| Formula | Symmetry | Theory | Nearest neighbours (H–O) [Å] | Nearest neighbours (H–N) [Å] | Nearest neighbours (C–N) [Å] | Nearest neighbours (P–O) [Å] |
|---|---|---|---|---|---|---|
| CH5PO3N2 | P-1, No. 2 | r²SCAN+rVV10 | 1.00 | 1.01 | 1.31 | 1.49 |